DFT results

- inverse spinel diiron nickel tetraoxide [Imma]: r2SCAN+U MFP above which phonons contribute half of κ_L at 300 K from the Boltzmann transport equation with r²SCAN+U 175.7 nm, relative weight of four-phonon processes in the scattering of heat-conducting phonons at 300 K (r2SCAN+U Boltzmann transport) 4.0 %
- orthorhombic trinickel bis(arsenate): r2SCAN+U MFP above which phonons contribute half of κ_L at 300 K from the Boltzmann transport equation with r²SCAN+U 80.2 nm, relative weight of four-phonon processes in the scattering of heat-conducting phonons at 300 K (r2SCAN+U Boltzmann transport) 3.0 %
- La₅V₂O₁₂ [C2]: r2SCAN+U MFP above which phonons contribute half of κ_L at 300 K from the Boltzmann transport equation with r²SCAN+U 17.4 nm, relative weight of four-phonon processes in the scattering of heat-conducting phonons at 300 K (r2SCAN+U Boltzmann transport) 19.0 %
- Sr₂CuAs₂O₈ [C2/m]: r2SCAN+U MFP above which phonons contribute half of κ_L at 300 K from the Boltzmann transport equation with r²SCAN+U 34.9 nm, relative weight of four-phonon processes in the scattering of heat-conducting phonons at 300 K (r2SCAN+U Boltzmann transport) 3.0 %